{"compound": "MgZn5CdS7", "space_group": "Cm", "method": "r2SCAN+rVV10", "energy of formation [eV per atom]": -1.1}
{"compound": "Hf2SnPtSe8", "space_group": "P2/m", "method": "DFT-r2SCAN", "remark": "doubtful: it includes the strain energy of another functional's geometry", "energy of formation [eV per atom]": -0.9}
{"compound": "PbSeS", "space_group": "Pmn2_1", "method": "SG4", "energy of formation [eV per atom]": -0.2}
{"compound": "Sc3Au", "space_group": "Pm-3n", "method": "r2SCAN+SOC", "energy of formation [eV per atom]": -0.4}
{"compound": "PbRu2O6", "space_group": "P-31m", "method": "DFT-r2SCAN", "energy of formation [eV per atom]": -1.1}
{"compound": "CuNiP", "space_group": "P4/nmm", "method": "DFT-HSE06", "remark": "doubtful: it includes the strain energy of another functional's geometry", "energy of formation [eV per atom]": -0.3}
{"compound": "LiZr3", "space_group": "Pmmn", "method": "DFT-r2SCAN", "energy of formation [eV per atom]": 0.2}
{"compound": "Ba2CdF6", "space_group": "P-3m1", "method": "r2SCAN+D4", "energy of formation [eV per atom]": -3.6}
{"compound": "K2N3I", "space_group": "P4/mbm", "method": "DFT-PBEsol", "energy of formation [eV per atom]": -0.7}
{"compound": "MgZr3", "space_group": "P-6m2", "method": "DFT-HSE06", "energy of formation [eV per atom]": 0.1}
{"compound": "GaBP2", "space_group": "R3m", "method": "r2SCAN+D3(BJ)", "energy of formation [eV per atom]": -0.2}
{"compound": "MgSc2GeN4", "space_group": "I-42m", "method": "r2SCAN+D3(BJ)", "energy of formation [eV per atom]": -1.3}